DFT results

Formula	Symmetry	experimental value	Functional	Result
Ca2Al2Ge3	C2/m	-	DFT-r2SCAN	density 3.55 g/cm³; energy above competing phases 163 meV/atom; cohesive energy 3.68 eV/atom; states at Fermi level 0.18 per eV per atom
Ag₄SnSe₅	I4/m	-	r2SCANh	density 7.19 g/cm³; energy above competing phases 68 meV/atom
GeSeS	P21/c	GeSeS (β): density 3.6 g/cm³ (phase obtained by shock compression)	DFT-r2SCAN	density 3.69 g/cm³; energy above competing phases 8 meV/atom; cohesive energy 3.46 eV/atom
KPtIn3	I4mm	-	r2SCAN+rVV10	density 7.23 g/cm³; energy above competing phases 85 meV/atom; cohesive energy 3.35 eV/atom; states at Fermi level 0.50 per eV per atom
Ba₂CrSbO₆	P6₃/mmc	-	DFT-r2SCAN	density 6.70 g/cm³; energy above competing phases -21 meV/atom; cohesive energy 5.23 eV/atom
CaSm₂FeS₅	I4/mcm	-	DFT-r2SCAN	density 4.76 g/cm³; energy above competing phases 140 meV/atom; states at Fermi level 0.08 per eV per atom
Hf9S17	P3m1	-	DFT-r2SCAN	density 5.67 g/cm³; cohesive energy 5.85 eV/atom; states at Fermi level 0.35 per eV per atom
C6H5O4N2F	P21/c	-	r2SCAN+rVV10	density 1.86 g/cm³; energy above competing phases 192 meV/atom; cohesive energy 5.07 eV/atom
ordered ZnTe₀.₇₅S₀.₂₅	Pmm2	-	r2SCAN+rVV10	density 5.46 g/cm³; energy above competing phases 37 meV/atom; cohesive energy 2.77 eV/atom
Sc₂VAl₃	R-3m	-	DFT-r2SCAN	density 3.38 g/cm³; energy above competing phases -19 meV/atom; cohesive energy 4.39 eV/atom; states at Fermi level 0.52 per eV per atom
V₄AlC₃ MAX phase	-	density 5.16 g/cm³ (theoretical density from lattice parameters)	DFT-r2SCAN	density 5.33 g/cm³; energy above competing phases 13 meV/atom; cohesive energy 6.25 eV/atom; states at Fermi level 0.39 per eV per atom
FeCoB₂	Pmc2₁	-	DFT-r2SCAN	density 7.27 g/cm³; energy above competing phases 41 meV/atom; states at Fermi level 0.32 per eV per atom
Co3Be5	Cmmm	-	DFT-r2SCAN	density 5.55 g/cm³; energy above competing phases -5 meV/atom; cohesive energy 4.37 eV/atom; states at Fermi level 0.20 per eV per atom
CrTi₂O₆	P-1	-	r2SCAN+U	density 4.21 g/cm³; energy above competing phases 76 meV/atom
NaSr₁₇Cu₁₈P₁₈	P-3m1	-	DFT-r2SCAN	density 4.80 g/cm³; energy above competing phases -4 meV/atom; cohesive energy 3.94 eV/atom; states at Fermi level 0.09 per eV per atom
Hf₃Sb	I-4	density 12.37 g/cm³ (Fe3P type, X-ray density, X-ray powder diffraction)	DFT-r2SCAN	density 12.28 g/cm³; energy above competing phases -46 meV/atom; cohesive energy 5.85 eV/atom; states at Fermi level 0.55 per eV per atom
LaRhCu	Imma	-	revTPSS	density 9.51 g/cm³; states at Fermi level 0.46 per eV per atom
Sr10MnRu4O20	I4/mmm	-	DFT-r2SCAN	density 5.79 g/cm³; energy above competing phases 5 meV/atom; cohesive energy 5.38 eV/atom; states at Fermi level 0.20 per eV per atom
Sc₂Mg₂Hf	I4/mmm	-	DFT-r2SCAN	density 4.55 g/cm³; energy above competing phases -2 meV/atom; cohesive energy 3.60 eV/atom; states at Fermi level 0.73 per eV per atom
CaAg24Mg7F48	P-1	-	DFT-r2SCAN	density 5.73 g/cm³; energy above competing phases 34 meV/atom; cohesive energy 3.57 eV/atom
MnGa₂₆N₂₇	Fm-3m	-	r2SCANh	density 7.43 g/cm³; energy above competing phases 472 meV/atom
TbRhAs	Pnma	-	DFT-r2SCAN	density 10.10 g/cm³; energy above competing phases 40 meV/atom; states at Fermi level 0.63 per eV per atom
ordered AgIn₀.₅Ga₀.₅Se₂	I-4	-	r2SCAN+rVV10	density 5.71 g/cm³; energy above competing phases 1 meV/atom; cohesive energy 3.36 eV/atom
Sc₃SiTe₂	C2/m	-	r2SCAN+rVV10	density 4.89 g/cm³; energy above competing phases 2 meV/atom; cohesive energy 4.96 eV/atom; states at Fermi level 0.42 per eV per atom
AgCu2AsTe4	I-42m	-	r2SCANh	density 6.10 g/cm³; energy above competing phases 7 meV/atom
RbHgAs	P6₃/mmc	-	r2SCAN+rVV10	density 6.37 g/cm³; energy above competing phases -34 meV/atom; cohesive energy 1.99 eV/atom; states at Fermi level 0.03 per eV per atom
LuZrRu2	Fm-3m	-	DFT-r2SCAN	density 11.01 g/cm³; energy above competing phases -3 meV/atom; cohesive energy 6.28 eV/atom; states at Fermi level 0.39 per eV per atom
La₂Pd₄Cu₃	Cmce	-	DFT-r2SCAN	density 9.19 g/cm³; energy above competing phases 59 meV/atom; cohesive energy 4.53 eV/atom; states at Fermi level 0.38 per eV per atom
BaRu₂O₈	C2/m	-	DFT-r2SCAN	density 4.31 g/cm³; energy above competing phases 100 meV/atom; cohesive energy 4.66 eV/atom; states at Fermi level 0.57 per eV per atom
DyAgO2	R-3m	-	DFT-r2SCAN	density 7.62 g/cm³; energy above competing phases 1 meV/atom
Zn₈Ti₇SnN₁₆	P1	-	r2SCANh	density 5.15 g/cm³; energy above competing phases 5 meV/atom
scheelite-type NaReO₄	-	density 5.24 g/cm³	r2SCAN+rVV10	density 5.68 g/cm³; energy above competing phases -192 meV/atom; cohesive energy 5.42 eV/atom